gaseous Ir(MeCp)(C2H4)2⁺ (doublet, cation of: bis(ethylene)(methylcyclopentadienyl)iridium) was studied in ωB97X-D3(BJ), where its lowest Hirshfeld spin population on one ethylene ligand equals 0.12 and its highest Hirshfeld spin population on one ethylene ligand equals 0.13.